rhombohedral SbGaNAs [#160] | PBE+D3(BJ) | E_f 0.2 eV per atom
monoclinic CoNiAu₂Sn₄ [#12] | SevenNet-l3i5 (machine-learned potential) | shear modulus (VRH average) 24.32 GPa | modulus of elasticity (Hill average) 67.16 GPa | Voigt-Reuss-Hill Poisson ratio ν_VRH 0.381 | longitudinal wave velocity of the polycrystalline aggregate 3.525 km s⁻¹ | polycrystalline shear wave velocity 1.547 km s⁻¹ | Debye temperature Θ_D from the average sound velocity 191.1 K
monoclinic ZrSn₃O₈ [#3] | PBE | D_calc 6.394 g/cm3 | average nearest-neighbor distance 2.061 Å | lattice parameter a 4.872 Å | b lattice parameter 5.801 Å | c lattice constant 5.288 Å | β (conventional cell) 91.04 °
monoclinic ordered In₀.₄Ga₀.₆P₀.₄As₀.₆ [#8], +1.5% biaxial strain in the (010) plane, other dimensions held | PBEsol | strain energy per atom 5.069 meV/atom | average in-plane normal stress (+ tensile, − compressive) 2.325 GPa